DFT results

Within PBEsol, Au5Sn in R32 (+4.5% shear, axes [0001] and [1-100]) (remark: doubtful) is found to have an E(ε) − E(0) of 3.942 meV per atom.